Simulation summary

In2GeS (No. 122)
functional: SCAN
remark: doubtful: it includes the strain energy of another functional's geometry
formation energy: -0.32 eV per atom

BaOsFeO6 (No. 149)
functional: CHGNet 0.3.0 (machine-learned potential)
elastic constant C44: 22.33 GPa
Poisson's ratio (Hill average): 0.351
longitudinal speed of sound in a polycrystal: 3.874 km/s
transverse speed of sound in a polycrystal: 1.855 km/s
elastic Debye temperature: 249.0 K

CoCl3 (No. 12), sheet, 2 layers thick
functional: HLE17
electron affinity: 7.32 eV

Zr6GaBi2 (No. 189), V(Zr)× defect (12-fold site), 27 atoms per supercell
functional: LDA
density of states within about 0.4 eV of the Fermi level: 0.792 states/eV per atom

karrooite (MgTi2O5) (Cmcm), Cd substituting for Ti, 1 in 12
functional: r²SCAN
net spin moment of the cell: 2 μB
largest spin moment on one atom: 0.506 μB

Fe2Co7Si3 (No. 71)
functional: PBEsol
bulk modulus: 228 GPa

VWCr2 (No. 225)
functional: MACE-MPA-0 (machine-learned potential)
formation energy: -0.07 eV per atom

TiSn3S3Se5 (Pm), sheet, 1 layer
functional: LDA
remark: doubtful
ionization energy: 6.24 eV

ordered SrMg0.5Zn0.5Bi2 (No. 5), Zn(Mg)× defect, 32-atom supercell, elemental reference states
functional: r²SCAN
formation energy: 0.88 eV

TaNb3N4 (Pmm2)
functional: r²SCAN
density of states within about 0.4 eV of the Fermi level: 0.186 states/eV per atom

TaNbPd (No. 129), (100) surface, film thickness 6.5 Å
functional: HSE06
work function: 3.83 eV

K2VBr6 (No. 225), (111) surface, film thickness 11.7 Å
functional: BEEF-vdW
remark: doubtful: it includes the strain energy of another functional's geometry
surface energy: 0.11 J/m²